First-principles data

- Al3P2As (space group Cc): PBE (remark: doubtful) mean electron effective mass 0.33 m_e
- ordered Mg0.25Cd0.5Zn0.25Se (space group Pm, no. 6): PBEsol mean electron effective mass 0.10 m_e